DFT results

β-Si3N4(10-10) surface with 4.5 NH2 groups and 4.5 NH groups per nm², etch step (*N)3Si(NH2) + HF(g) → (*N)3SiF + NH3(g) (HF replacing NH2, with a neighbouring group of the surface as the proton's relay), cell area 1.32 nm² / HSE06-D3(BJ)//r2SCAN+rVV10 (remark: not checked against measurements) / adsorption energy before reaction (negative if bound) -0.85 eV / reaction energy (from the separated reactants to the separated products) -1.01 eV / reaction energy (from the separated reactants to the adsorbed products, before desorption) -1.39 eV / desorption energy of the gaseous product 0.38 eV
free pair of neutral lanthanum and mercury atoms, head-on impact, CM-frame energies, lowest electronic state obtained / scalar-relativistic CCSD(T) (remark: not checked against measurements) / distance of closest approach (at 1 eV) 2.517 Å / distance of closest approach (at 3 eV) 2.256 Å / distance of closest approach (at 10 eV) 1.926 Å / distance of closest approach (at 30 eV) 1.617 Å / distance of closest approach (at 100 eV) 1.299 Å / distance of closest approach (at 300 eV) 1.042 Å